DFT results

| crystal | case | functional | remark | core-level Zn 2p binding-energy shift (relative to its element's mean in the defect-free film) [eV] |
|---|---|---|---|---|
| a-InGaZnO4 (cooling rate 270 K/ps) | Zn atom (neighbours O at 1.98, 2.05, 2.09 and 2.33 Å; H at 1.74 Å; nearest metal In at 3.10 Å; 1.74 Å from the defect) at interstitial H (charge -1; as H on metal; nearest metals Zn at 1.7 Å, In at 2.0 Å, Zn at 2.1 Å, Ga at 2.7 Å and Ga at 3.4 Å) | r2SCAN ΔSCF | not checked against measurements; a learned potential made the glass; usually not the lowest form at this charge; without the cell's charged background, about 0.2 eV higher per unit of positive charge | 0.23 |